Ca1 O2 in I41/amd by DFT-PBEsol (remark: doubtful) → DOS within ~0.2 eV of E_F 0.281 states/eV per atom
Li2 Ni1 O4 Pb1 in P2/m by DFT-r2SCAN → ΔE_f -1.46 eV per atom